DFT results

compound & system & functional & remark & result \\
\hline
substitutional In at the Ti site 0.2 Å below the Si/Ti-terminated Ti5Si3(0001) surface & - & RPBE on rescaled rev-vdW-DF2 geometries & the same calculation in rev-vdW-DF2 missed its lab check on pure metals & substitution energy (In taken from gaseous InH3 minus 3/2 H2, Ti returned to solid Ti) -1.38 eV; segregation energy (from the like site 5.1 Å deep, negative if this site is favored) -1.59 eV \\
In_Ti substitutional defect in amorphous Ru50Ti50 & average over sites & r2SCAN & not checked against measurements; a learned potential made the glass; only 1 site gave a value & substitution energy (against bulk In and bulk Ti) 1.00 eV \\
Pd-doped stepped Rh(211) (one substitutional dopant in the top plane) & - & RPBE on rescaled rev-vdW-DF2 geometries & the same calculation in rev-vdW-DF2 missed its lab check on pure metals & substitution energy (Pd taken from solid Pd, Rh returned to solid Rh) -0.41 eV; segregation energy (from the like site 4.5 Å deep, negative if this site is favored) -0.72 eV \\
amorphous Ru80P20 with one Ru atom replaced by V & average over sites & PBEsol on r2SCAN geometries & not checked against measurements; a learned potential made the glass & substitution energy (against bulk V and bulk Ru) -1.12 eV \\
Rh on one N site 2.1 Å below the TiN(100) surface & - & rev-vdW-DF2 & this method missed its lab check on pure metals & substitution energy (Rh taken from solid Rh, N returned to gaseous NH3 minus 3/2 H2) 5.97 eV; segregation energy (from the like site 4.3 Å deep, negative if this site is favored) -0.30 eV \\
Pd on W's site in amorphous Ni55W45 & mean over sites & RPBE on r2SCAN geometries & not checked against measurements; a learned potential made the glass; only 1 site gave a value & substitution energy (against bulk Pd and bulk W) 0.28 eV \\
Si/Ti-terminated TiSi(210) with one outermost Si atom replaced by Ge & in the b < c < a setting & r2SCAN+rVV10 on rescaled rev-vdW-DF2 geometries & the same calculation in rev-vdW-DF2 missed its lab check on pure metals & substitution energy (Ge taken from solid Ge, Si returned to solid Si) -0.19 eV; segregation energy (from the like site 5.0 Å deep, negative if this site is favored) -0.54 eV \\
Hf at one N site 0.8 Å deep in the N-terminated ε-TaN(10-11) slab & structural relaxation displaces hafnium from the site & RPBE on rescaled rev-vdW-DF2 geometries & the same calculation in rev-vdW-DF2 missed its lab check on pure metals & substitution energy (Hf taken from solid Hf, N returned to gaseous NH3 minus 3/2 H2) 1.70 eV \\
Ag_Ni substitutional defect in amorphous Ni60Nb40 & average over sites & RPBE on r2SCAN geometries & not checked against measurements; a learned potential made the glass; only 2 sites gave a value & substitution energy (against bulk Ag and bulk Ni) 1.58 eV \\
Na on Ti's site in amorphous Ti35Al15N50 & mean over sites & r2SCAN & not checked against measurements; a learned potential made the glass & substitution energy (against bulk Na and bulk Ti) 1.90 eV \\
Y on Mo's site in amorphous Mo2C & mean over sites & RPBE on r2SCAN geometries & not checked against measurements; a learned potential made the glass & substitution energy (against bulk Y and bulk Mo) 0.94 eV \\
niobium incorporated at one Si lattice site 4.2 Å beneath the TaSi2(10-12) surface (Si-terminated) & - & RPBE on rescaled rev-vdW-DF2 geometries & the same calculation in rev-vdW-DF2 missed its lab check on pure metals & substitution energy (Nb taken from solid Nb, Si returned to solid Si) 1.80 eV \\
In in place of one Ni atom 5.2 Å below the ferromagnetic Ni(100) surface & - & BEEF-vdW on rescaled rev-vdW-DF2 geometries & the same calculation in rev-vdW-DF2 missed its lab check on pure metals & substitution energy (In taken from gaseous InH3 minus 3/2 H2, Ni returned to ferromagnetic solid Ni) -1.73 eV \\
Sb in place of one Mo atom 3.0 Å below the Mo(100) surface & - & BEEF-vdW on rescaled rev-vdW-DF2 geometries & the same calculation in rev-vdW-DF2 missed its lab check on pure metals & substitution energy (Sb taken from gaseous SbH3 minus 3/2 H2, Mo returned to solid Mo) -0.69 eV; segregation energy (from the like site 4.6 Å deep, negative if this site is favored) -0.48 eV \\
Mg_Si in C54-TiSi2(131) (Si/Ti termination, site depth 2.8 Å) & c > b > a cell setting & r2SCAN+rVV10 on rescaled rev-vdW-DF2 geometries & the same calculation in rev-vdW-DF2 missed its lab check on pure metals & substitution energy (Mg taken from solid Mg, Si returned to solid Si) 1.55 eV; segregation energy (from the like site 4.6 Å deep, negative if this site is favored) -0.05 eV \\
Si on Pd's site in amorphous Pd80Si20 & mean over sites & RPBE on r2SCAN geometries & not checked against measurements; a learned potential made the glass & substitution energy (against bulk Si and bulk Pd) -0.28 eV \\
Ti on Ta's site in amorphous Ni50Ta50 & mean over sites & r2SCAN & not checked against measurements; a learned potential made the glass; only 2 sites gave a value & substitution energy (against bulk Ti and bulk Ta) -0.37 eV \\
Si_W substitutional defect in amorphous Ru46W28N26 & average over sites & r2SCAN & not checked against measurements; a learned potential made the glass; only 2 sites gave a value & substitution energy (against bulk Si and bulk W) 0.35 eV \\
substitutional Zr at the Ru site 4.2 Å below the Al/Ru-terminated RuAl(110) surface & - & r2SCAN+rVV10 on rescaled rev-vdW-DF2 geometries & the same calculation in rev-vdW-DF2 missed its lab check on pure metals; the slab may have a lower magnetic state & substitution energy (Zr taken from solid Zr, Ru returned to solid Ru) 0.33 eV \\
Sc in place of one Si atom 1.4 Å below the Si-terminated NiSi2(111) surface & - & RPBE on rescaled rev-vdW-DF2 geometries & the same calculation in rev-vdW-DF2 missed its lab check on pure metals & substitution energy (Sc taken from solid Sc, Si returned to solid Si) 0.19 eV; segregation energy (from the like site 4.6 Å deep, negative if this site is favored) 0.69 eV \\
Ti on Ta's site in amorphous Ta40W35Si25 & mean over sites & PBEsol on r2SCAN geometries & not checked against measurements; a learned potential made the glass; only 2 sites gave a value & substitution energy (against bulk Ti and bulk Ta) -0.46 eV \\
single Pd_Ru defect on a site 2.3 Å under the stepped (10-15) surface of Ru & - & RPBE on rescaled rev-vdW-DF2 geometries & the same calculation in rev-vdW-DF2 missed its lab check on pure metals & substitution energy (Pd taken from solid Pd, Ru returned to solid Ru) 0.72 eV; segregation energy (from the like site 3.9 Å deep, negative if this site is favored) 0.21 eV \\
Zr_Ti substitutional defect in amorphous TiSi & average over sites & RPBE on r2SCAN geometries & not checked against measurements; a learned potential made the glass & substitution energy (against bulk Zr and bulk Ti) -0.12 eV \\
W(100) with one W atom 4.6 Å below the surface replaced by Nb & - & r2SCAN+rVV10 on rescaled rev-vdW-DF2 geometries & the same calculation in rev-vdW-DF2 missed its lab check on pure metals & substitution energy (Nb taken from solid Nb, W returned to solid W) -0.19 eV \\